compound & space group & case & observed & theory & result \\
\hline
tetragonal perovskite barium titanate & - & (001) plane strained biaxially by +1.5% & unstrained BaTiO3 (tetragonal, P4mm): smallest direct gap 3.13 eV (single crystal, 298 K, from k^2 extrapolation, optical absorption edge) & LDA & computed minimum vertical band gap 2.153 eV \\
ordered Sn$_{0.5}$Si$_{0.5}$O$_2$ & Pmmm & at 20 GPa & - & rigid-ion Morse (force field) & mean atomic volume 9.5 Å³/atom \\
CrSr$_2$Ge$_2$O$_8$ & P4bm & - & - & r2SCAN & maximum local spin moment 2.040 μ_B \\
CdCo2SiO5 & P4/nmm & - & - & PBE+U & mean atomic volume 11.7 Å³/atom \\